First-principles data

Cu<sub>5</sub>Co<sub>3</sub>Ca (No. 156) / r²SCAN (remark: the magnetic order is undecided) / net moment 0.60 μB per atom